Simulation summary

With hybrid DFT (HSE06), we obtain for orthorhombic Ca₂PdO₄ (space group Pbam, No. 55) a high-frequency dielectric constant of 5.17, a n of 2.27, a birefringence of 0.557, a reflectivity below the band gap of 0.151 and an electronic dipole polarizability of 12.1 Å³ per formula unit. Calculations on tetragonal SrMgSi₂P₄ (space group I-4, No. 82) with DFT (r2SCAN) yield a high-frequency dielectric constant of 8.95, an ionic part of the relative permittivity of 5.97, a n of 2.99, a birefringence of 0.176, a reflectivity below the band gap of 0.249 and an electronic dipole polarizability of 30.0 Å³ per formula unit.